{"compound": "As1 Cl1 Fe2", "space_group": "P4mm, tetragonal", "system": "nanosheet, 2 layers", "method": "LDA", "net moment [μB per atom]": 1.17}
{"compound": "O8 Ta2 Ti1 V1", "space_group": "Cm, monoclinic", "method": "rev-vdW-DF2", "net moment [μB per atom]": 0.20}
{"compound": "Li1 Mg1 Mn3 Na1 O8", "space_group": "R3m, rhombohedral", "method": "PBE", "net moment [μB per atom]": 0.64}
{"compound": "CoPd", "space_group": "P-6m2", "system": "(11-20) surface, 5.3 Å film", "method": "PBEsol", "net moment [μB per atom]": 1.13}
{"compound": "As1 Cu1 Mn1", "space_group": "P4/nmm, tetragonal", "method": "PBEsol", "remark": "not the ground state", "net moment [μB per atom]": 1.02}
{"compound": "FeB-type MnB", "space_group": "Pnma", "system": "(001) surface, 6.1 Å film", "method": "r2SCAN", "net moment [μB per atom]": 1.24}
{"compound": "Co1 Fe2(100) surface", "space_group": "Fmmm, orthorhombic", "system": "7.0 Å film", "method": "LDA", "net moment [μB per atom]": 2.33}
{"compound": "L12 MnPt₃(111) surface", "space_group": "Pm3̄m, cubic", "system": "6.7 Å film", "method": "PBE", "net moment [μB per atom]": 1.13}
{"compound": "LaGdY10", "space_group": "Cm", "method": "r2SCAN", "net moment [μB per atom]": 1.19}
{"compound": "B2 FeRh", "space_group": "Pm3̄m, cubic", "method": "PBE", "net moment [μB per atom]": 2.09, "measured": "saturation moment per atom 1.85 μB (CsCl-type, polycrystal, 52.0 at.% Rh; high-temperature ferromagnetic phase, extrapolated to 0 K, magnetization)"}
{"compound": "Co", "space_group": "Fm-3m", "method": "PBE", "net moment [μB per atom]": 1.65, "measured": "saturation moment per atom 1.7 μB (close-packed cubic)"}
{"compound": "Ni3Ga", "system": "(111) film, about 8 Å thick", "method": "r2SCAN", "net moment [μB per atom]": 0.30}